tetragonal TaTiNb₄Si₄ (space group No. 83), under biaxial strain of +1% in the (001) plane | SevenNet-0 (machine-learned potential) | ΔE vs. the undeformed cell 2.026 meV per atom | average in-plane normal stress (+ tensile, − compressive) 1.982 GPa
orthorhombic In₂BiSbS₆ (space group No. 31), under biaxial strain of -0.75% in the (100) plane | r2SCAN | ΔE vs. the undeformed cell 0.490 meV per atom | average in-plane normal stress (+ tensile, − compressive) -0.419 GPa